First-principles data

[r2SCAN+SOC] CuCrSnS4 (Imma): orbital moments (spins along a, Cr) = -0.018 μB, orbital moments (spins along c, Cr) = -0.018 μB
[r2SCAN+SOC] ZnCuRhMn (I-4m2): orbital moments (spins along c, Mn) = 0.017 μB, orbital moments (spins along a, Mn) = 0.020 μB
[r2SCAN+SOC] ScMnSe3 (R-3): orbital moments (spins along c, Mn) = 0.020 μB, orbital moments (spins along c, Se) = 0.014 μB, orbital moments (spins along a, Mn) = 0.022 μB, orbital moments (spins along a, Se) = 0.015 μB
[r2SCAN+SOC] RhRuMnTi (F-43m): orbital moments (spins along [1 −1 1], Mn) = 0.017 μB, orbital moments (spins along [1 −1 1], Ru) = 0.006 μB, orbital moments (spins along [1 −1 1], Rh) = 0.017 μB, orbital moments (spins along [110], Mn) = 0.019 μB
[r2SCAN+SOC] ZnFeTa4 (P4/mcc): orbital moments (spins along c, Ta) = -0.008 μB, orbital moments (spins along a, Ta) = 0.009 μB
[r2SCAN+SOC] Ir2MnNb (P4/mmm): orbital moments (spins along a, Mn) = 0.047 μB
[r2SCAN+SOC] Mn3C2 (R-3c): orbital moments (spins along c, Mn) = 0.018 μB, orbital moments (spins along a, Mn) = 0.016 μB
[r2SCAN+SOC] Fe2Ca2Si2C (C2/m): orbital moments (spins along [401], Fe) = 0.040 μB, orbital moments (spins along [0.36 0 1], Fe) = 0.022 μB
[r2SCAN+SOC] CrAgSe2 (R3m): orbital moments (spins along c, Cr) = 0.003 μB, orbital moments (spins along a, Cr) = -0.007 μB
[r2SCAN+SOC] Pd9Cr2Mg (P4/mmm): orbital moments (spins along c, Cr) = 0.017 μB, orbital moments (spins along a, Cr) = 0.017 μB
[r2SCAN+SOC] GaFeCaO4 (Cmcm): orbital moments (spins along [0 1 0.04], Fe) = 0.017 μB, orbital moments (spins along a, Fe) = 0.015 μB
[r2SCAN+SOC] InFeF6 (R-3): orbital moments (spins along [−0.01 1 0], Fe) = 0.011 μB, orbital moments (spins along [1 0.52 0.29], Fe) = 0.010 μB